LiNaGeTeO$_{6}$ (R3)
functional: DFT (PBEsol)
energy at which optical absorption first reaches 10 per micrometre: 3.974 eV
589 nm reflectivity: 10.56 %
RI at 589 nm: 1.963
k at 589 nm: 0.000
RI at 193 nm: 2.143
k at 193 nm: 0.274

Al$_{3}$NiCoIrZr$_{3}$ (P$\bar{6}$)
functional: DFT (PBEsol)
mean density of states in a window of roughly ±0.2 eV centred on E$_{F}$: 0.524 states/eV per atom